{"formula": "aluminum tantalum carbide Al2TaC2", "sg": "Immm", "case": "at 1.5 GPa", "xc": "r2SCAN-L", "calculated VBM–CBM gap [eV]": 0.0}